Compound	Symmetry	Case	Theory	Remark	Result
Al₃As₂Ga₃P₄	Pm	neutral Al vacancy (site 3 of 3), 24-atom simulation cell	MS1	doubtful: the moment doesn't fit the electron count, so bands are partly filled on this k-mesh	computed largest Eg near the Fermi energy 1.119 eV; computed E_gap (HOMO-LUMO) 0.000 eV
Co₅Pt₄	I4/mmm	-	PBEsol	without LO-TO splitting	maximum zone-center phonon frequency (no LO-TO splitting) 263 cm-1
Zr3Au2Al	I41/amd	neutral Al-on-Au antisite, 48-atom cell	HSE06	-	computed E_gap (HOMO-LUMO) 0.000 eV
CuSO₄ (copper(II) sulfate)	P-42c	(101) surface, slab thickness = 7.9 Å	HSEsol	-	net magnetic moment μ 0.17 μ_B/atom